DFT results

According to r2SCAN meta-GGA, an In atom (with a share of the trapped electrons; neighbours O at 2.06, 2.20 and 2.30 Å; nearest metal Zn at 2.64 Å; 3.51 Å from the defect) at interstitial H (charge -1; as a hydroxyl; nearest metals Ga at 2.6 Å, Ga at 2.7 Å, In at 2.9 Å, Ga at 3.0 Å and Ga at 3.4 Å) in amorphous-phase InGaZnO4 (remark: not checked against measurements; a learned potential made the glass; metals trap two of the electrons, and in HSE06 such forms are almost never as stable as charge +1; includes a lasting rearrangement of the glass; without the cell's charged background, about 0.2 eV higher per unit of positive charge; with the core hole its sign may differ) has an In 1s binding energy shift without final-state effects, relative to the In average in the defect-free film of 0.30 eV and an initial-state indium 1s core-electron binding energy minus that of the same atom without the defect of 0.14 eV.
According to r2SCAN meta-GGA, an In atom (bonded to 5 O and 1 H; to 6 O without the defect; 1.88 Å from the defect) at an O vacancy with two H 3.6 and 3.9 Å away (charge +2; as one H on metal and a hydroxyl; the missing O was bonded to 1 In and 3 Zn; the metals nearest to the vacant site are Zn at 1.7 Å, Zn at 2.2 Å, Zn at 2.2 Å, In at 2.5 Å and Zn at 3.0 Å) in amorphous multicomponent oxide with In, Ga and Zn cations in a mole ratio of 2:1:3 (remark: not checked against measurements; a learned potential made the glass; without the cell's charged background, about 0.2 eV higher per unit of positive charge; with the core hole its sign may differ) has an In 1s binding energy shift without final-state effects, relative to the In average in the defect-free film of 0.28 eV and an initial-state indium 1s core-electron binding energy minus that of the same atom without the defect of 0.02 eV.
According to r2SCAN meta-GGA, an In atom (with a share of the trapped electrons; neighbours O at 2.14, 2.19, 2.23, 2.27 and 2.44 Å; nearest metal Ga at 3.14 Å; 2.06 Å from the defect) at an O vacancy (charge 0; the missing O was bonded to 2 In and 2 Ga; nearest metals Ga at 1.6 Å, In at 2.1 Å, Ga at 2.2 Å, In at 2.4 Å and Ga at 3.4 Å) in amorphous In-Ga oxide (In:Ga = 2:1) (remark: not checked against measurements; a learned potential made the glass; the structure isn't a minimum in HSE06; with the core hole its sign may differ) has an In 1s binding energy shift without final-state effects, relative to the In average in the defect-free film of 0.60 eV and an initial-state indium 1s core-electron binding energy minus that of the same atom without the defect of 0.16 eV.
At the r2SCAN meta-GGA level, an In atom (bonded to 5 O; to 6 O without the defect; 2.92 Å from the defect) at interstitial H (charge -1; as a hydroxyl; nearest metals Zn at 2.5 Å, In at 2.6 Å, In at 2.6 Å, Zn at 2.7 Å and In at 2.9 Å) in a-InZnO (In:Zn = 2:1) (remark: not checked against measurements; a learned potential made the glass; it may ionize in a larger cell; metals trap two of the electrons, and in HSE06 such forms are almost never as stable as charge +1; includes a lasting rearrangement of the glass; without the cell's charged background, about 0.2 eV higher per unit of positive charge; with the core hole its sign may differ) shows an In 1s binding energy shift without final-state effects, relative to the In average in the defect-free film of 0.34 eV and an initial-state indium 1s core-electron binding energy minus that of the same atom without the defect of 0.14 eV.
According to r2SCAN meta-GGA, an In atom (bonded to 6 O; 3.89 Å from the defect) at interstitial H (charge -1; as H on metal; nearest metals Zn at 1.6 Å, Zn at 1.8 Å, In at 2.6 Å, Ga at 3.1 Å and Ga at 3.4 Å) in amorphous multicomponent oxide with In, Ga and Zn cations in a mole ratio of 2:3:1 (remark: not checked against measurements; a learned potential made the glass; usually not the lowest form at this charge; includes a lasting rearrangement of the glass; without the cell's charged background, about 0.2 eV higher per unit of positive charge; with the core hole its sign may differ) has an In 1s binding energy shift without final-state effects, relative to the In average in the defect-free film of 0.32 eV and an initial-state indium 1s core-electron binding energy minus that of the same atom without the defect of -0.02 eV.
According to r2SCAN meta-GGA, an In atom (bonded to 5 O; 2.54 Å from the defect) at an O vacancy holding two H (charge +2; as one H on metal and a hydroxyl; the missing O was bonded to 1 In and 3 Zn; nearest metals Zn at 1.9 Å, Zn at 2.0 Å, In at 2.2 Å, Zn at 2.2 Å and Zn at 2.8 Å) in a-InZnO (In:Zn = 1:2) (remark: not checked against measurements; a learned potential made the glass; without the cell's charged background, about 0.2 eV higher per unit of positive charge; with the core hole its sign may differ) has an In 1s binding energy shift without final-state effects, relative to the In average in the defect-free film of 0.37 eV and an initial-state indium 1s core-electron binding energy minus that of the same atom without the defect of 0.30 eV.
At the r2SCAN meta-GGA level, an In atom (neighbours O at 1.99, 2.01, 2.08 and 2.13 Å; nearest metal Ga at 3.14 Å; 2.59 Å from the defect) at interstitial H (charge +1; as a hydroxyl; nearest metals Ga at 2.5 Å, In at 2.6 Å, In at 2.9 Å, In at 3.0 Å and In at 3.1 Å) in amorphous In-Ga oxide (In:Ga = 3:1) (remark: not checked against measurements; a learned potential made the glass; without the cell's charged background, about 0.2 eV higher per unit of positive charge; with the core hole its sign may differ) shows an In 1s binding energy shift without final-state effects, relative to the In average in the defect-free film of 0.71 eV and an initial-state indium 1s core-electron binding energy minus that of the same atom without the defect of 0.46 eV.
At the r2SCAN meta-GGA level, an In atom (bonded to 5 O; 3.75 Å from the defect) at an O vacancy holding two H (charge +2; as one H on metal and a hydroxyl; the missing O was bonded to 2 In and 1 Ga; nearest metals Ga at 1.8 Å, In at 2.3 Å, In at 2.9 Å, In at 3.7 Å and Ga at 3.7 Å) in a-InGaO (In:Ga = 1:1) (remark: not checked against measurements; a learned potential made the glass; without the cell's charged background, about 0.2 eV higher per unit of positive charge; with the core hole its sign may differ) shows an In 1s binding energy shift without final-state effects, relative to the In average in the defect-free film of -0.08 eV and an initial-state indium 1s core-electron binding energy minus that of the same atom without the defect of 0.03 eV.
According to r2SCAN meta-GGA, an In atom (bonded to 5 O and 1 H; to 5 O without the defect; 2.00 Å from the defect) at an O vacancy with one H 2.1 Å away (charge -1; as H on metal; the missing O was bonded to 2 In and 2 Zn; the metals nearest to the vacant site are In at 1.4 Å, Zn at 2.2 Å, Zn at 2.6 Å, Zn at 2.7 Å and In at 2.7 Å) in amorphous multicomponent oxide with In, Ga and Zn cations in a mole ratio of 5:1:6 (remark: not checked against measurements; a learned potential made the glass; the structure isn't a minimum in HSE06; it may ionize in a larger cell; metals trap two of the electrons, and in HSE06 such forms are almost never as stable as charge +1; without the cell's charged background, about 0.2 eV higher per unit of positive charge; with the core hole its sign may differ) has an In 1s binding energy shift without final-state effects, relative to the In average in the defect-free film of -0.25 eV and an initial-state indium 1s core-electron binding energy minus that of the same atom without the defect of -0.22 eV.
According to r2SCAN meta-GGA, an In atom (with a share of the trapped electrons; neighbours O at 2.14, 2.16, 2.19, 2.22 and 2.29 Å; nearest metal In at 2.86 Å; 2.12 Å from the defect) at an O vacancy (charge 0; the missing O was bonded to 4 In; nearest metals In at 1.9 Å, In at 2.1 Å, In at 2.3 Å, In at 2.8 Å and In at 3.9 Å) in amorphous-phase In2O3 (remark: not checked against measurements; a learned potential made the glass; the structure isn't a minimum in HSE06; it may ionize in a larger cell; with the core hole its sign may differ) has an In 1s binding energy shift without final-state effects, relative to the In average in the defect-free film of 0.29 eV and an initial-state indium 1s core-electron binding energy minus that of the same atom without the defect of 0.22 eV.
At the r2SCAN meta-GGA level, an In atom (bonded to 6 O; 2.88 Å from the defect) at interstitial H (charge +1; as a hydroxyl; nearest metals Ga at 2.3 Å, In at 2.4 Å, In at 2.6 Å, Ga at 2.7 Å and In at 2.9 Å) in a-InGaO (In:Ga = 1:2) (remark: not checked against measurements; a learned potential made the glass; without the cell's charged background, about 0.2 eV higher per unit of positive charge; with the core hole its sign may differ) shows an In 1s binding energy shift without final-state effects, relative to the In average in the defect-free film of -0.09 eV and an initial-state indium 1s core-electron binding energy minus that of the same atom without the defect of 0.18 eV.
At the r2SCAN meta-GGA level, an In atom (bonded to 6 O; 3.60 Å from the defect) at interstitial H (charge -1; as H on metal; nearest metals Zn at 1.6 Å, In at 2.0 Å, In at 2.7 Å, Ga at 3.1 Å and In at 3.4 Å) in amorphous multicomponent oxide with In, Ga and Zn cations in a mole ratio of 3:1:1 (remark: not checked against measurements; a learned potential made the glass; usually not the lowest form at this charge; without the cell's charged background, about 0.2 eV higher per unit of positive charge; with the core hole its sign may differ) shows an In 1s binding energy shift without final-state effects, relative to the In average in the defect-free film of 0.43 eV and an initial-state indium 1s core-electron binding energy minus that of the same atom without the defect of -0.02 eV.
According to r2SCAN meta-GGA, an In atom (bonded to 5 O; 3.36 Å from the defect) at an O vacancy with one H 4.2 Å away (charge -1; as H on metal; the missing O was bonded to 1 In and 3 Zn; the metals nearest to the vacant site are Ga at 1.5 Å, In at 1.8 Å, Zn at 2.5 Å, Zn at 2.6 Å and Zn at 3.3 Å) in amorphous multicomponent oxide with In, Ga and Zn cations in a mole ratio of 1:1:4 (remark: not checked against measurements; a learned potential made the glass; metals trap two of the electrons, and in HSE06 such forms are almost never as stable as charge +1; without the cell's charged background, about 0.2 eV higher per unit of positive charge; with the core hole its sign may differ) has an In 1s binding energy shift without final-state effects, relative to the In average in the defect-free film of 0.39 eV and an initial-state indium 1s core-electron binding energy minus that of the same atom without the defect of 0.11 eV.
According to r2SCAN meta-GGA, an In atom (bonded to 6 O; 3.51 Å from the defect) at interstitial H (charge -1; as H on metal; nearest metals In at 1.8 Å, In at 2.7 Å, Zn at 2.9 Å, In at 2.9 Å and Zn at 3.5 Å) in a-InZnO (In:Zn = 1:1) (remark: not checked against measurements; a learned potential made the glass; the structure isn't a minimum in HSE06; usually not the lowest form at this charge; without the cell's charged background, about 0.2 eV higher per unit of positive charge; with the core hole its sign may differ) has an In 1s binding energy shift without final-state effects, relative to the In average in the defect-free film of -0.61 eV and an initial-state indium 1s core-electron binding energy minus that of the same atom without the defect of -0.03 eV.
At the r2SCAN meta-GGA level, an In atom (bonded to 5 O; to 6 O without the defect; 2.74 Å from the defect) at an O vacancy (charge +2; the missing O was bonded to 2 In and 2 Zn; nearest metals Zn at 2.4 Å, In at 2.6 Å, Zn at 2.6 Å, In at 2.7 Å and In at 3.3 Å) in amorphous In-Ga-Zn oxide (In:Ga:Zn = 5:1:3) (remark: not checked against measurements; a learned potential made the glass; includes a lasting rearrangement of the glass; without the cell's charged background, about 0.2 eV higher per unit of positive charge; with the core hole its sign may differ) shows an In 1s binding energy shift without final-state effects, relative to the In average in the defect-free film of 0.03 eV and an initial-state indium 1s core-electron binding energy minus that of the same atom without the defect of 0.10 eV.
At the r2SCAN meta-GGA level, an In atom (neighbours O at 2.15, 2.17, 2.19, 2.26 and 2.42 Å; H at 1.86 Å; nearest metal In at 3.28 Å; 1.86 Å from the defect) at interstitial H (charge -1; as H on metal; nearest metals In at 1.9 Å, In at 2.0 Å, Zn at 2.7 Å, In at 2.9 Å and In at 3.5 Å) in amorphous In-Zn oxide (In:Zn = 5:1) (remark: not checked against measurements; a learned potential made the glass; usually not the lowest form at this charge; includes a lasting rearrangement of the glass; without the cell's charged background, about 0.2 eV higher per unit of positive charge; with the core hole its sign may differ) shows an In 1s binding energy shift without final-state effects, relative to the In average in the defect-free film of 0.08 eV and an initial-state indium 1s core-electron binding energy minus that of the same atom without the defect of 0.28 eV.